Calculated properties

Q: What does HSE06 give for Al on Ge's site next to P on Ge's site in alpha-quartz GeO2 (space group P3121) (in its lowest form at each charge) (remark: not checked against measurements)?
A: The relaxation volume in charge state 0 is -5.1 Å3, the biaxial strain coefficient of the formation energy, (001) plane, tensile strain positive, charge state q = 0 is 7 meV/%, the strain derivative of the defect formation energy for uniaxial stress along [100] (tensile strain positive), charge state 0, minimum over defect orientations is -14 meV/% and the maximum ∂E_form/∂ε over orientations, uniaxial tension along [100] with lateral relaxation, charge state 0 is 19 meV/%.